DFT results

YScNiPt in F-43m by r2SCAN → real relative permittivity (n² − k²) at 633 nm -3.6, absorptive part ε2 of the complex permittivity for 633 nm light 9.6